First-principles data

1. BaSr₂ReO₆ (I4/m): PBEsol (remark: doubtful: the cell and its end members may not have kept one structure) energy relative to the composition-weighted average of Ba₃ReO₆ and Sr₃ReO₆ in their I4/m forms 88.19 meV atom⁻¹